Simulation summary

## PbCd2S3 (C2/c)
PBEsol results
formation energy from the elements: -0.54 eV atom⁻¹

## ordered Cu2Cd0.5Hg0.5Br4 (Amm2, No. 38)
PET-OMat-S (machine-learned potential) results
formation energy from the elements: -0.55 eV atom⁻¹

## Sn2Au2Mg2Sr (R-3m, No. 166)
rSCAN results
remark: doubtful: it includes the strain energy of another functional's geometry
formation energy from the elements: -0.56 eV atom⁻¹

## FeAs (I41md, No. 109)
r2SCAN+rVV10 results
formation energy from the elements: 0.10 eV atom⁻¹
expt.: FeAs (westerveldite, Pnma): formation enthalpy = -43.51 kJ/mol (298.15 K)

## MnIr5Nb2 (Amm2, No. 38)
vdW-DF-cx results
remark: doubtful: it includes the strain energy of another functional's geometry
formation energy from the elements: -0.53 eV atom⁻¹

## ordered Mg0.25Cd0.25Hg0.5Se (P3m1, No. 156), P3m1 atomic arrangement with 10% mixed pairs
PBEsol results
formation energy from the elements: -0.54 eV atom⁻¹

## In2Sc3YN6 (Amm2, No. 38)
r2SCAN results
formation energy from the elements: -1.37 eV atom⁻¹

## Lu2SbO2 (I4/mmm, No. 139)
PBEsol results
formation energy from the elements: -2.72 eV atom⁻¹

## W5Ta2 (R-3m, No. 166)
RPA@r2SCAN results
formation energy from the elements: -0.09 eV atom⁻¹

## PbGeSi4N8 (I-4, No. 82)
r2SCAN results
remark: doubtful: two programs disagree under PBEsol
formation energy from the elements: -0.61 eV atom⁻¹

## Pb4HgTe5 (I4/mmm)
HSE06 results
remark: doubtful: it includes the strain energy of another functional's geometry
formation energy from the elements: -0.36 eV atom⁻¹

## Cu2BeSiTeSe3 (P1, No. 1)
BEEF-vdW results
remark: doubtful: it includes the strain energy of another functional's geometry
formation energy from the elements: -0.31 eV atom⁻¹

## SrMg (Pm-3m, No. 221)
PBEsol results
formation energy from the elements: -0.06 eV atom⁻¹

## Ta8Ge (I4/mmm, No. 139)
HSE06 results
formation energy from the elements: -0.11 eV atom⁻¹

## Ti5Se4 (I4/m, No. 87)
HSE06 results
formation energy from the elements: -1.16 eV atom⁻¹

## ordered Mg0.5Zn0.25Cd0.25O (P1, No. 1), ordered variant in P1
SevenNet-0 (machine-learned potential) results
formation energy from the elements: -1.92 eV atom⁻¹

## GaNiAgSc (P-3m1, No. 164)
PET-OMat-S (machine-learned potential) results
formation energy from the elements: -0.40 eV atom⁻¹

## PtAlMn2 (P4/mmm, No. 123)
HSE06 results
remark: not the ground state
formation energy from the elements: -0.59 eV atom⁻¹

## PtPdHf10 (C2/m, No. 12)
LDA results
remark: doubtful: it includes the strain energy of another functional's geometry
formation energy from the elements: -0.22 eV atom⁻¹

## Al4Ga3BN8 (P3m1, No. 156)
PET-OMat-S (machine-learned potential) results
formation energy from the elements: -0.93 eV atom⁻¹

## Ni3CoTi4 (P-1, No. 2), P-1 atomic arrangement with 38% mixed pairs
r2SCAN results
formation energy from the elements: -0.38 eV atom⁻¹

## Pd4CuNiIn6 (I4/mmm)
r2SCAN+rVV10 results
formation energy from the elements: -0.40 eV atom⁻¹

## Na3NiO2 (P42/mnm)
r2SCAN results
formation energy from the elements: -1.23 eV atom⁻¹

## C4H8N2Se4 (C2/m, No. 12)
optPBE-vdW results
formation energy from the elements: 0.09 eV atom⁻¹